Simulation summary

Within RPBE, W₄S₃Se₅ (P3m1, trigonal) (ordered P3m1 structure with 15% unlike-atom pairs) (remark: doubtful: it includes the strain energy of another functional's geometry) is found to have an E_form of -0.52 eV atom⁻¹.
Within PBEsol+D3(BJ), Na2Pb2Cl3I3 (P-4m2) (at 0.5 GPa) is found to have a computed band gap of 1.81 eV.
La₂Pd₃IrGa₄ (P4mm, tetragonal) was studied in PET-MAD-S 1.6 (machine-learned potential), where its average volume per atom equals 19.4 Å³/atom.
As measured, GaSb (F-43m) has a band gap of 0.75 eV (zincblende, 300 K). Within HSE, zincblende gallium antimonide is found to have a computed band gap of 0.45 eV.
Within BLYP, IGZO (InGaZnO₄) (R3m, rhombohedral) (-3.6% uniaxial strain parallel to [0001]) is found to have an average volume per atom of 12.5 Å³/atom.
Within MACE-MPA-0 (machine-learned potential), NiLiF₃ (Pm-3m, cubic) is found to have a Hill-averaged shear modulus G_H of 41.16 GPa, a Young's modulus (Voigt–Reuss–Hill average) of 107.8 GPa, a stiffness matrix element C11 of 170.5 GPa, a stiffness matrix element C12 of 56.43 GPa, a stiffness matrix element C44 of 33.01 GPa and a Voigt-Reuss-Hill Poisson ratio ν_VRH of 0.310.
MnPtPdNi₅ (Pmmm, orthorhombic) was studied in LDA (remark: doubtful: it includes the strain energy of another functional's geometry), where its E_form equals 0.02 eV atom⁻¹.
In₄Ga₂P₃Sb₃ (Cm, monoclinic) ((001)-plane biaxial strain: +0.8%) was studied in LAK, where its average volume per atom equals 29.8 Å³/atom.
Within r²SCAN+rVV10, MnP-type nickel monosilicide (+3% [010]/[100] shear strain) is found to have an electronic density of states near the Fermi level (within about 0.2 eV) of 0.250 states/eV per atom.
Mn₂FeNi (P4/mmm, tetragonal) ((100)-plane biaxial strain: +1.5%) was studied in MEAM (force field), where its strain-induced change in total energy equals 2.512 meV atom⁻¹ and its average in-plane stress (σ_xx + σ_yy)/2 (tensile > 0) equals 2.157 GPa.
Within LDA, SnSbBr (P3m1, trigonal) is found to have an E_form of -0.26 eV atom⁻¹.
GaAl₂P₃ (I-4m2, tetragonal) (lattice fixed to that of GaAl₂As₃) was studied in GGA-PBE, where its m_e* equals 0.12 m_e.
A sheet of CrMoO6 (+1% biaxial strain in its plane) was studied in LDA+U, where its computed lowest direct band-gap energy E_dir equals 1.503 eV.
Within r²SCAN, ZrGeSi2O8 (C2/m) (at 2 GPa) is found to have an average volume per atom of 9.3 Å³/atom.
Within MACE-MPA-0 (machine-learned potential), ErCo₄Si (P-6m2, hexagonal) is found to have an average volume per atom of 13.6 Å³/atom.
Within GGA-PBE, IrPtSi₂ (P2₁/m, monoclinic) ((010)-plane biaxial strain: +1.5%) is found to have a computed band gap of 0.00 eV.